r2SCAN gives a substitutionally disordered alloy of In2Si0.5Ge1.5O7 (#12) a mixing energy of 2.1 meV/atom, an interaction parameter of 0.063 eV per shared site, a density of 5.52 g/cm³ and a volume above Vegard's law of -0.2 %.
r2SCAN predicts that a substitutionally disordered alloy of SrZrxHf1−xO3 (x = 0.5) (#62) has a mixing energy of 0.3 meV/atom, an interaction parameter of 0.005 eV per shared site, a density of 6.52 g/cm³ and a volume above Vegard's law of 0.0 %.
r2SCAN predicts that a substitutionally disordered alloy of BxNi1−xAs (x = 0.633) (#216) has a mixing energy of 76.1 meV/atom, an interaction parameter of 0.656 eV per shared site, a net spin moment of 0.02 μB/atom, a density of 5.81 g/cm³ and a volume above Vegard's law of -2.5 %.
r2SCAN+U predicts that a substitutionally disordered alloy of (NixCo1−x)2GeO4 (x = 0.75) (#227) has a mixing energy of 1.1 meV/atom, an interaction parameter of 0.020 eV per shared site, a net spin moment of 0.00 μB/atom, a density of 5.98 g/cm³ and a volume above Vegard's law of 0.0 %.